Hf2ZrSiC4 (P3m1) by PET-OMat-S (machine-learned potential) -> bulk modulus 152 GPa
MgZnCdHgTe4 (No. 82) by PBEsol -> bulk modulus 42 GPa